Calculated properties

Formula	Space group	Functional	Net moment [μB/atom]
Nb4Al3C6	P63/mmc	r2SCAN	0.0